polar o-phase (Pca21) HfO2 (111) film with 8 layers of metal ions and vacuum on both sides, polarization along c, H2O adsorbed on both sides, 4 per side per 45 Å² surface cell; r2SCAN+rVV10 (remark: not checked against measurements; some molecules are loosely bound and turn easily; sensitive to the arrangement of H; the k-mesh can miss a band edge); ionisation energy (polarization's positive face): 2.86 eV; ionisation energy (polarization's negative face): 6.04 eV; electron affinity (polarization's positive face): 0.93 eV; electron affinity (polarization's negative face): 4.11 eV; computed band gap (counting any surface states): 1.93 eV